First-principles data

Compound, Case, Method, Remark, Thermochemical threshold energy at 0 K [eV]
gas-phase dissociative electron attachment e⁻ + OsCp2 → OsCp⁻ + Cp, -, r²SCAN-D4//ωB97X-D3(BJ), not checked against measurements; a ground state's spin is unsure, 5.64
the gas-phase dissociative electron attachment e⁻ + SnFCl2 → SnFCl + Cl⁻, -, ωB97M-V//ωB97X-D3(BJ), not checked against measurements, -1.87
gas-phase dissociative electron attachment e⁻ + PhCOOH → C7H5O2⁻ (SMILES [O]C(=O)c1ccccc1) + H, parent molecule: benzoic acid, ωB97M-V//ωB97X-D3(BJ), not checked against measurements, 1.11
F⁺ fragment ion production via e⁻ + TaF4(NCO) → TaF3(NCO) + F⁺ + 2e⁻ in the gas phase, -, ωB97M-V//ωB97X-D3(BJ), not checked against measurements, 23.34
gas-phase dissociative ionization e⁻ + SnH2(tBu) → SnH(tBu) + H⁺ + 2 e⁻, -, B2GP-PLYP-D3(BJ)//ωB97X-D3(BJ), not checked against measurements, 15.52
gas-phase dissociative electron attachment e⁻ + Al(vinyl)Cl → Al(vinyl)⁻ + Cl, -, B2GP-PLYP-D3(BJ)//ωB97X-D3(BJ), not checked against measurements, 3.51
dissociative attachment process e + MoCl2I → Cl + MoClI⁻ in the gas phase, -, B2GP-PLYP-D3(BJ)//ωB97X-D3(BJ), not checked against measurements, 1.38
the gas-phase ion-pair formation e⁻ + SnMe2(NH2) → SnMe2⁺ + NH2⁻ + e⁻, -, ωB97M-V//ωB97X-D3(BJ), not checked against measurements, 9.09
gas-phase dissociative ionization e⁻ + GeH2(NMe2) → GeH2 + NMe2⁺ + 2 e⁻, -, r²SCAN-D4//ωB97X-D3(BJ), "not checked against measurements; a ground state's spin is unsure; the ion is taken intact, though it has a lower isomer", 10.77
gas-phase dissociative ionization e⁻ + BCl3(NMe3) → BCl3 + NMe3⁺ + 2 e⁻, -, B2GP-PLYP-D3(BJ)//ωB97X-D3(BJ), not checked against measurements, 9.04
the gas-phase dissociative electron attachment e⁻ + C2HF3 → C2F3⁻ + H, parent molecule: trifluoroethylene, CCSD(T)//ωB97X-D3(BJ), not checked against measurements, 2.64
dissociative electron attachment to gas-phase TaCl2Br2 yielding Br⁻ and TaCl2Br, -, CCSD(T)//ωB97X-D3(BJ), not checked against measurements; a ground state's spin is unsure, 0.48
"H⁻ formation from gaseous CF3CH2CF3 by electron-induced ion-pair dissociation, leaving a rearranged CF3CHCF3⁺ fragment", "parent molecule: 1,1,1,3,3,3-hexafluoropropane", ωB97M-V//ωB97X-D3(BJ), not checked against measurements, 12.98
gas-phase dissociative ionization e⁻ + i-C3F7CN → CF3CF(CF2)CN + F⁺ + 2 e⁻, parent molecule: heptafluoroisobutyronitrile, PBE0-D3(BJ)//ωB97X-D3(BJ), -, 22.54
dissociative electron attachment to gas-phase Ta(O)H yielding H⁻ and TaO, -, CCSD(T)//ωB97X-D3(BJ), not checked against measurements; a ground state's spin is unsure, 1.64
I⁺ fragment ion production via e⁻ + SbI2 → SbI + I⁺ + 2e⁻ in the gas phase, -, ωB97M-V//ωB97X-D3(BJ), not checked against measurements, 12.26
gas-phase ion-pair formation e⁻ + AlMe(OMe)2 → AlMe(OMe)⁺ + OCH3⁻ + e⁻, -, PBE0-D3(BJ)//ωB97X-D3(BJ), not checked against measurements, 9.73
gas-phase dissociative electron attachment e⁻ + MoCl2(OMe) → MoCl(OMe) + Cl⁻, -, r²SCAN-D4//ωB97X-D3(BJ), not checked against measurements, 0.71
gas-phase dissociative electron attachment e⁻ + SiF3(OMe) → SiF3 + OCH3⁻, -, CCSD(T)//ωB97X-D3(BJ), not checked against measurements, 3.94
gas-phase ion-pair formation e⁻ + HfCl3(NHtBu) → HfCl3⁻ + NHtBu⁺ (rearranged) + e⁻, -, ωB97M-V//ωB97X-D3(BJ), not checked against measurements, 8.14
gas-phase DI channel e⁻ + SiCl2 → 2e⁻ + SiCl⁺ + Cl, -, r²SCAN-D4//ωB97X-D3(BJ), not checked against measurements, 11.92
gas-phase ion-pair formation e⁻ + Cu(acac)(PF3) → Cu(PF3)⁺ + acac⁻ + e⁻, acac: acetylacetonato, r²SCAN-D4//ωB97X-D3(BJ), not checked against measurements, 8.64
gas-phase dissociative electron attachment e⁻ + ZnH(OMe) → Zn(OMe)⁻ + H, -, ωB97M-V//ωB97X-D3(BJ), not checked against measurements, 1.79
gas-phase dissociative electron attachment e⁻ + Ni(CO)3(CNMe) → Ni(CO)3 + CNMe⁻ (as loosely held pieces), CNMe: methyl isocyanide, B2GP-PLYP-D3(BJ)//ωB97X-D3(BJ), not checked against measurements, 2.04
the gas-phase dissociative ionization e⁻ + AsS → As + S⁺ + 2 e⁻, -, CCSD(T)//ωB97X-D3(BJ), not checked against measurements, 14.07
gas-phase dissociative ionization e⁻ + BCpCl2 → BCpCl⁺ + Cl + 2 e⁻, -, r²SCAN-D4//ωB97X-D3(BJ), not checked against measurements, 10.00
gas-phase dissociative ionization e⁻ + InMe(OH)2 → In(OH)2⁺ + CH3 + 2 e⁻, -, ωB97M-V//ωB97X-D3(BJ), not checked against measurements, 10.38
the gas-phase dissociative electron attachment e⁻ + CH2FCHF → CH2FCF + H⁻, "parent molecule: 1,2-difluoroethyl radical", PBE0-D3(BJ)//ωB97X-D3(BJ), not checked against measurements, 3.40
gas-phase dissociative ionization e⁻ + Ge(allyl)Cl3 → GeCl3⁺ + allyl + 2 e⁻, -, r²SCAN-D4//ωB97X-D3(BJ), not checked against measurements, 10.92
the gas-phase dissociative ionization e⁻ + Htriaz → (CH3)2CHNNNH + iPr⁺ + 2 e⁻, "parent molecule: 1,3-diisopropyltriazene", PBE0-D3(BJ)//ωB97X-D3(BJ), -, 10.42
gas-phase ion-pair formation e⁻ + MgH(OMe) → MgH⁺ + OCH3⁻ + e⁻, -, r²SCAN-D4//ωB97X-D3(BJ), not checked against measurements, 9.57
gas-phase ion-pair formation e⁻ + GeMe2Br2 → GeMe2Br⁺ + Br⁻ + e⁻, -, ωB97M-V//ωB97X-D3(BJ), not checked against measurements, 7.17